DFT results

With PBEsol+U, we obtain for the neutral point defect V_Fe (site 2 of 2) in PbFe2ZrO6 (space group R3, No. 146) (simulation box of 30 atoms) (remark: not the ground state) a DOS near EF (about ±0.4 eV) of 0.242 states/eV per atom, a spin polarisation near the Fermi level of 75.37 %, a M_tot per cell of 21.98 μB and a largest single-site spin moment (m_max) of 4.234 μB.
With DFT (PBE), we obtain for the neutral point defect Se_S (site 2 of 3) in Pt3TeS3Se2 (space group Cm, No. 8) (simulation box of 27 atoms) (remark: doubtful) a DOS near EF (about ±0.4 eV) of 0.230 states/eV per atom.
With DFT (PBEsol), we obtain for the point defect Pd_Ni (site 4 of 4) in Co3Ni4Cu (space group P3m1, No. 156) (6.25% Pd doping) a DOS near EF (about ±0.4 eV) of 1.128 states/eV per atom, a spin polarisation near the Fermi level of -67.04 %, a M_tot per cell of 30.29 μB and a largest single-site spin moment (m_max) of 1.710 μB.
With SCAN, we obtain for WGeSi (space group P4/mmm, No. 123) a DOS near EF (about ±0.4 eV) of 0.146 states/eV per atom.
With RPBE, we obtain for Ba4TiNbSn2O12 (space group I4/mmm, No. 139) a DOS near EF (about ±0.4 eV) of 0.119 states/eV per atom.
Calculations on the neutral point defect Si_i in ordered PtGe0.5Si0.5 (space group Pm, No. 6) (simulation box of 32 atoms) with r2SCAN meta-GGA yield a DOS near EF (about ±0.4 eV) of 0.294 states/eV per atom.
With DFT (PBEsol), we obtain for Ag substituting for Au in AuGaAl (space group I-4m2) (under +4.5% of biaxial strain in the (001) plane, 12.5% Ag) a DOS near EF (about ±0.4 eV) of 0.301 states/eV per atom.
Calculations on the point defect N_C (next to 3 Ti and 3 V) in Ti3VAl2C2 (space group P3m1, No. 156) (25% N doping) with SCAN yield a DOS near EF (about ±0.4 eV) of 0.438 states/eV per atom.
With rVV10, we obtain for the neutral point defect V_Mo (site 1 of 2) in MoN (space group P6_3/mmc, No. 194) (simulation box of 32 atoms) a DOS near EF (about ±0.4 eV) of 0.373 states/eV per atom.
With r2SCAN meta-GGA, we obtain for Fe2Pt3PdNi2 (space group Cmmm, No. 65) a DOS near EF (about ±0.4 eV) of 0.615 states/eV per atom, a spin polarisation near the Fermi level of -56.03 % and a largest single-site spin moment (m_max) of 3.499 μB.
Calculations on the point defect Ga_Si (site 3 of 3) in Ti3MoSi3Ge (space group Pmm2, No. 25) (ε_biaxial = -2.4%, strain plane (001) in the ordered-cell basis, Ga doping level 8.33%) with DFT (PBEsol) yield a DOS near EF (about ±0.4 eV) of 0.639 states/eV per atom.
Calculations on the point defect Sb_Re in MoReS2Te2 (space group Imm2, No. 44) (substitution level 1/4) with r2SCAN meta-GGA yield a DOS near EF (about ±0.4 eV) of 0.394 states/eV per atom.
Calculations on a neutral Zr vacancy in HfZrCN (space group P3m1) (36-atom cell) with DFT (PBEsol) yield a DOS near EF (about ±0.4 eV) of 0.309 states/eV per atom.
Calculations on TaReS2Te2 (space group Imm2) with r2SCAN meta-GGA yield a DOS near EF (about ±0.4 eV) of 0.440 states/eV per atom.
Calculations on a neutral Li vacancy in InLiO (space group P4/mmm) (24-atom cell) with DFT (PBEsol) yield a DOS near EF (about ±0.4 eV) of 0.218 states/eV per atom.
Calculations on the neutral point defect V_Si (next to 4 Ge) in Ge5Si2C (space group P3m1, No. 156) (biaxial ε∥ = -0.5%, (0001) plane in the ordered lattice's basis, cell size 32 atoms) with GFN1-xTB (tight binding) yield a DOS near EF (about ±0.4 eV) of 0.240 states/eV per atom.
Calculations on Ni6PSn2 (space group P-62m, No. 189) with DFT (PBEsol) yield a DOS near EF (about ±0.4 eV) of 0.293 states/eV per atom.
Calculations on tetragonal WSi2 (space group I4/mmm) with DFT-LDA yield a DOS near EF (about ±0.4 eV) of 0.137 states/eV per atom.
Calculations on a neutral S-on-Re antisite in NbRe3S4Te4 (space group R3m) (24-atom cell) with DFT (PBE) yield a DOS near EF (about ±0.4 eV) of 0.392 states/eV per atom.
With DFT (PBEsol), we obtain for CoIr3 (space group Pm-3m, No. 221) a DOS near EF (about ±0.4 eV) of 1.410 states/eV per atom, a Voigt–Reuss–Hill shear modulus of 212.7 GPa, a Hill Young's modulus EH of 533.6 GPa, a mixing energy relative to Ir and Co in the Fm-3m structure of 36.68 meV/atom, a Poisson's ratio from the Hill-averaged bulk and shear moduli of 0.254 and a longitudinal sound velocity vl (polycrystalline) of 5.675 km/s.
Calculations on CsScBr3 (space group Pm-3m, No. 221) with DFT (PBEsol) yield a DOS near EF (about ±0.4 eV) of 0.529 states/eV per atom, a Voigt–Reuss–Hill shear modulus of 17.48 GPa, a Hill Young's modulus EH of 44.47 GPa, an elastic modulus C11 of 67.38 GPa, an elastic modulus C12 of 15.07 GPa and an elastic modulus C44 of 13.27 GPa.
With rev-vdW-DF2, we obtain for Mo3ReS5TeSe2 (space group Pm, No. 6) a DOS near EF (about ±0.4 eV) of 0.277 states/eV per atom and a ΔH_mix relative to Mo3ReS5Se3 (Pm) and Mo3ReS5Te3 (Pm) of 3.157 meV/atom.
Calculations on the point defect S_P (next to 6 Nb) in ordered Ta0.25Nb0.75As0.5P0.5 (space group Pmm2, No. 25) (25% S doping) with DFT-LDA yield a DOS near EF (about ±0.4 eV) of 0.319 states/eV per atom.
Calculations on the neutral point defect O_i in IrCuAl4 (space group I422, No. 97) (simulation box of 24 atoms) with r2SCAN meta-GGA yield a DOS near EF (about ±0.4 eV) of 0.326 states/eV per atom.
With rVV10, we obtain for the point defect Sb_Ta in Hf3TaSe7Te (space group P3m1, No. 156) (substitution level 1/4) a DOS near EF (about ±0.4 eV) of 0.213 states/eV per atom.
Calculations on the point defect I_Se (site 2 of 3) in ordered HfSe1.5Te0.5 (space group P3m1, No. 156) (substitution level 1/12) with vdW-DF2 yield a DOS near EF (about ±0.4 eV) of 0.249 states/eV per atom.
Calculations on the point defect Si_Al (site 2 of 4) in IrAl (space group P3m1, No. 156) (doped at 1 in 16, biaxially strained by -3% in the (0001) plane) with TPSS yield a DOS near EF (about ±0.4 eV) of 0.541 states/eV per atom.
With AM05, we obtain for Ge substituting for Ga in LiPdGa2 (space group Fm-3m) (1 in 16) a DOS near EF (about ±0.4 eV) of 0.266 states/eV per atom.
Calculations on Ag3AsO4 (space group P-43n, No. 218) with rev-vdW-DF2 yield a DOS near EF (about ±0.4 eV) of 0.090 states/eV per atom.
With DFT (PBE), we obtain for ZrP2 (space group Pnma, No. 62) a DOS near EF (about ±0.4 eV) of 0.174 states/eV per atom.
With DFT (PBEsol), we obtain for the point defect Ba_La in tetragonal LaC2 (space group I4/mmm, No. 139) (substitution level 1/8) a DOS near EF (about ±0.4 eV) of 0.309 states/eV per atom.
Calculations on the neutral point defect Pt_i in Pt5CdAs (space group P4/mmm, No. 123) (simulation box of 28 atoms) with RPBE (remark: doubtful: the average over energy may be far from the value at the Fermi level itself, and can even change the other way) yield a DOS near EF (about ±0.4 eV) of 0.471 states/eV per atom.